DFT results

formula	space group	system	functional	remark	result
NbPt3	P21/m, #11	-	r2SCAN	-	net magnetization 0.0 Bohr magnetons per atom
Mg2AsI	P63mc, #186	-	r2SCAN	-	ΔHf -0.9 eV atom⁻¹
Li2CuSi2	I41/amd, #141	pair: Cu Li	a learned potential	-	MLIP-predicted minimum pair-swap energy ΔE_swap 1.07 eV; ΔE of the lowest-energy competing ordering in a small cell (machine-learning potential) 90 meV atom⁻¹
C40 HfSn2	-	-	linear response in PBEsol	-	electron-phonon coupling parameter λel-ph 0.33
NaMgPO4	I-4, #82	-	r2SCAN	-	static k value 5
RbNaO	P4/nmm	-	r2SCAN+rVV10	-	net magnetization 0.0 Bohr magnetons per atom
Li4Zn5Si3	P-6m2, #187	-	r2SCAN+rVV10	-	ΔHf -0.1 eV atom⁻¹
Ti5Al2C2N	R-3m, #166	-	anisotropic Eliashberg theory in PBEsol	-	anisotropic Eliashberg Tc 0.0 K
Li11Si6As5Te22	C2	-	r2SCAN+rVV10	-	volume 27 Å3/atom
LiBeSb	P63mc, #186	-	r2SCAN+rVV10, without spin-orbit coupling	-	electron effective mass m* 0.36 m0
Y3AsS2	P-3m1, #164	wavelength: 633, thickness: 200	PBEsol	-	yellowness (b*) -6; chroma C* 6; solar-weighted absorptance of a planar surface 46 %; visible light transmittance of a film 200 nm thick 1 %; hyperbolic bandwidth 0.00 eV; reflectivity difference ΔR between polarisations at λ = 633 nm 5 points
YbIn2Se4	Cccm, #66	-	r2SCAN, with a core hole	-	mean Se 3d5/2 core-level binding energy from core-hole calculations 54.55 eV; largest Se 3d5/2 core-level shift between any two sites 0.02 eV
K2Al2Sb2O7	P-3m1	-	HSE06	-	theoretical energy band gap 4.6 eV
MgTeCl6	P-31m, #162	-	r2SCAN+rVV10	-	theoretical lowest direct bandgap 3.51 eV
B2 TlCl	-	-	DD-RSH-CAM with spin-orbit coupling	-	theoretical smallest vertical gap relative to the band gap Eg, both from DD-RSH-CAM 0.26 eV
Ag2TaNbO6	R3, #146	-	r2SCAN	without LO-TO splitting	highest phonon wavenumber at q = 0 (without LO–TO splitting) 908 cm⁻¹